DFT results

crystal & space group & case & functional & remark & result & lab value \\
\hline
MgCaGeO$_{4}$ & Pnma & - & derived from AMSET without the carriers' screening of phonons (r2SCAN's bands fitted to HSE06's, with spin-orbit coupling), and from the phonons' Boltzmann equation (r2SCAN+rVV10) & - & maximum p-type thermoelectric figure of merit at 300 K (calculated κ$_{L}$) 0.0092 & - \\
Ni-Sn compound Ni$_{3}$Sn$_{4}$ & C2/m & - & G0W0 from r2SCAN & - & inelastic lifetime τ of 2 eV electrons in the G0W0 approximation 10.2 fs; λ$_{IMFP}$ of electrons at an energy of 2 eV (G0W0) 9.6 nm; λ$_{IMFP}$ of electrons at an energy of 5 eV (G0W0) 2.8 nm; G0W0 quasiparticle lifetime of holes 2 eV below the Fermi level 5.5 fs; hot-hole inelastic mean free path λ$_{h}$ at 2 eV from one-shot GW 0.5 nm & - \\
rhodonite (manganese metasilicate) & - & (1$\bar{1}$1) slab & r2SCAN+U & - & γ$_{surf}$ 0.83 J/m2 & - \\
ZrMoGe & Pnma & - & r²SCAN & - & electron–phonon coupling constant times mean square phonon energy (r2SCAN, including any spin–orbit correction) 158 meV²; ω$_{log}$ (r2SCAN, with any SOC correction) 20.1 meV & - \\
Ag$_{2}$SiTe$_{2}$S & Cmc2$_{1}$ & - & r2SCAN+rVV10, averaged at 300 K & - & mean hole effective mass m$_{h}$* 0.73 m₀ & - \\
potassium sodium chloride (K$_{2}$NaCl$_{3}$) & P$\bar{3}$m1 & - & a photodiode's simulation (drift-diffusion, with HSE06's gap and AMSET on r2SCAN's bands) & for evenly absorbed light, since the calculation absorbs none & photodiode saturation current density 41.7 A/cm² & - \\
Mg$_{2}$Cu$_{3}$SbO$_{6}$ & R$\bar{3}$c & - & HSE06 with spin-orbit coupling & - & conduction-band density of states mass m$_{d}$* on the n-type side 0.63 m₀; calculated difference between the lowest direct and fundamental band gaps (E$_{dir}$ − E$_{g}$) 0.00 eV & - \\
corundum-type gallia & - & - & r2SCAN+rVV10 & - & ρ$_{calc}$ 6.50 g/cc; decomposition energy (negative if stable) 6 meV per atom; atomisation energy per atom 5.06 eV/atom & density 6.4762 g/cm³ (α (corundum), 297 K, X-ray density); Ga2O3 (C2/m): cohesive energy 4.94 eV per atom (heats of formation) \\
iron germanide (Fe$_{3}$Ge$_{2}$) & R$\bar{3}$m & (10$\bar{1}$1) slab & r²SCAN & - & γ$_{surf}$ 1.41 J/m2 & - \\
Sr2ZnAl & R3m & - & r²SCAN & the magnetic order is undecided & site magnetic moment (max.) 0.02 μB; saturation magnetisation μ_0M_s 0.01 T; unsigned degree of spin polarisation at E$_{F}$ 3 % & - \\
K$_{2}$AsS$_{3}$ & P2$_{1}$/c & - & r²SCAN & - & total magnetic moment per atom 0.00 μ_B/atom & - \\
rubidium sodium chromium oxide (RbNaCrO$_{4}$) & P31c & - & HSE & - & calculated E$_{gap}$ 4.62 eV & - \\